Formula; Symmetry; System; Functional; Remark; Result
Ge₂HfO₈Ti; Pm; F dopant on an O site (site 7 of 8), 1 in every 32 substituted; HSE06; -; "unit cell dimension a 4.549 angstrom; lattice constant b 2.997 angstrom; c-axis lattice parameter 9.162 angstrom; average nearest-neighbor distance at the 3-coordinate dopant site 2.165 angstrom; relative change in volume per atom 0.741 %"
Sb₄Sc₅Se; Immm; (100) surface plane, 8.1 Å slab; HSE06; -; E_vac − E_F 3.79 eV
Nb2RhCo2; P4/mbm; (100) surface, 10.1 Å film; PBEsol; -; E_surf 2.97 J m-2
K₂P₃; Fddd; neutral vacancy on the K sublattice (8-fold site), 40 atoms per supercell; r2SCAN; -; "net spin magnetic moment per cell 1 μ_B; highest spin magnetic moment among all atomic sites 0.066 μ_B"
CaF₆NiRb₂; Fm3̄m; Cu dopant on a Ni site, 1 in every 4 substituted; r2SCAN; -; "net spin magnetic moment per cell 7 μ_B; highest spin magnetic moment among all atomic sites 1.766 μ_B"
Mn₃Nb₂Rh; P6₃/mmc; -; GAM; -; average DOS within approximately ±0.4 eV of the Fermi level 1.161 states/eV per atom
Al₂AuBaGe; I4mm; neutral vacancy on the Ge sublattice, 25 atoms per supercell; PBEsol; -; average DOS within approximately ±0.4 eV of the Fermi level 0.437 states/eV per atom
Cs5KS6; Amm2; -; TPSS; doubtful: it includes the strain energy of another functional's geometry; mixing energy relative to KS and CsS in the P6̄2m structure 1.984 meV/atom
Ag₃TiZn₁₂; P4/mmm; neutral vacancy on the Zn sublattice (site 1 of 5), 32-atom simulation cell, with respect to the elemental phases; r²SCAN+SOC; doubtful: it includes the strain energy of another functional's geometry; defect formation energy 1.59 eV
Ga6Se5S; P3m1; -; rVV10; -; "calculated width of the largest electronic gap close to E_F 0.381 eV; calculated HOMO-LUMO gap 0.381 eV"
Pd₂PtSc₅; Fmmm; neutral Pd antisite on the Pt site, 32-atom simulation cell, with respect to the elemental phases; r²SCAN+SOC; doubtful: it includes the strain energy of another functional's geometry; defect formation energy 1.15 eV
MoS₂Se₂Ti; Pm; -; r²SCAN+rVV10; -; average DOS within approximately ±0.4 eV of the Fermi level 0.237 states/eV per atom
Al₄CdGaInLa; P4mm; -; r2SCAN; doubtful: the cell and its end members may not have kept one structure; mixing energy relative to LaCdGa₂Al₄ and LaCdIn₂Al₄ in the P4/mmm structure 4.571 meV/atom
Ca₂InIr₂; -; (100)-oriented film, thickness ≈ 10 Å, indices referred to the ordered cell, Y substituted for the outermost Ca; LDA; -; average DOS within approximately ±0.2 eV of the Fermi level 0.529 states/eV per atom
SnZrBr6; C2/m; sheet, 1 layer; HISS+SOC; -; E_vac − E_CBM 4.06 eV
PtZn3; C2/m; neutral Zn vacancy (site 2 of 3), 32-atom cell, Pt-rich; PET-MAD-S 1.6 (machine-learned potential); -; defect formation energy 0.19 eV
NbWMo2Se8; Imm2; neutral Se vacancy (site 2 of 4), 24-atom cell; r²SCAN+rVV10; doubtful: the cell may not be fully relaxed; maximum atomic displacement in the host lattice 0.039 angstrom
B₂O₆SnTi; R3̄; Ta dopant on a Ti site, 1 in every 4 substituted; AM05; doubtful: it includes the strain energy of another functional's geometry; energy of substitution 2.09 eV
As₃B₄Ga₂Sb₃; P3m1; Si dopant on a B site (site 3 of 4), 1 in every 12 substituted; LDA; -; calculated HOMO-LUMO gap 0.000 eV
Mg9Si5; P63/m; Cd substituting for Mg (4-fold site), 1 in 18; optPBE-vdW; doubtful: it includes the strain energy of another functional's geometry; energy of substitution 0.55 eV
Mo₆Ti; C2/m; -; mBEEF; -; average DOS within approximately ±0.4 eV of the Fermi level 0.534 states/eV per atom
Ba5CaAs6; Amm2; -; PET-OMat-S (machine-learned potential); -; formation energy per atom -1.04 eV/atom
AsBa₂Na₃Sb₂Sr; Amm2; -; PET-MAD-S 1.6 (machine-learned potential); -; B_0 29 GPa
Ti3Ge; Pm-3n; -; HSE06; -; average DOS within approximately ±0.4 eV of the Fermi level 1.076 states/eV per atom